[optB88-vdW] SnGe3Si10 in R3m, In substituting for Ge (site 2 of 3), 1 in 9 (remark: doubtful: it includes the strain energy of another functional's geometry): energy of substitution = 0.9 eV